Crystal; Symmetry; Case; Functional; Remark; C_Q(¹⁴N) [MHz]; Voronoi spin population of the atom [electrons]
wurtzite AlN; P6₃mc; germanium–scandium defect pair (Ge(Al)–Sc(Al)), charge 0, spin 1/2, about C1 symmetry, nucleus: N with 3 Al at 1.88 to 1.92 Å and 1 Ge at 1.93 Å, 1.93 Å from the atom with the most spin; r²SCAN on HSE06 geometries; this charge is never the stable one; 1.70; 0.110